We ran MS-PBEl on Mo2CrMn3 in R-3m (+1% biaxial strain in the (0001) plane) and found that its density of states within about 0.2 eV of the Fermi level is 1.304 states/eV per atom, its energy relative to the unstrained cell is 2.379 meV/atom and its mean in-plane stress, positive in tension is 4.006 GPa.
We ran r²SCAN+D3(BJ) on Ca₂NaOSb in P4/mmm, no. 123 and found that its mean electron effective mass is 0.19 m_e.